Simulation summary

hybrid DFT (HSE06) gives the NaCl-type strontium monosulfide(110) surface (12.8 Å film) a valence band maximum below the vacuum level of 4.7 eV.
DFT (PBEsol) gives the ordered SnSe0.5Te0.5(100) surface (space group C2/m, monoclinic) (21.3 Å film) an average distance from each atom to its closest neighbor of 2.944 Å, a z_max − z_min of the slab's atomic positions of 20.36 Å and a shortest interatomic distance d_min of 2.791 Å.
DFT (LDA) gives AlGaIn2Sb4 (space group Cm, monoclinic) a cell volume per atom of 31 Å3/atom.
DFT (PBEsol) predicts that WNbGeSi3 (space group Amm2, orthorhombic) has an E_form of -0.4 eV per atom.
DFT (PBEsol) gives a neutral Ga vacancy (site 3 of 3) in InGa3Al2N6 (space group Cm) (36-atom cell) a net spin magnetization integrated over the cell of 3 μ_B and a largest local spin magnetic moment μ_spin of 0.429 μ_B.
AM05 predicts that the (100) surface of NbAs2 (space group C2/m) (8.1 Å film) (remark: doubtful: it includes the strain energy of another functional's geometry) has a specific surface energy of 1.6 J/m2.
DFT (PBEsol) predicts that Al4PSbAs2 (space group Pm, monoclinic) has an empirical-model Hv of 5.657 GPa, a longitudinal wave velocity of the polycrystalline aggregate of 5.769 km/s, a transverse elastic wave velocity in the polycrystal of 3.229 km/s and a Debye temperature (elastic) of 372.5 K.
DFT (PBEsol) predicts that Al4Ga2P3Sb3 (space group Pm, monoclinic) has an electron effective mass of 0.16 m₀.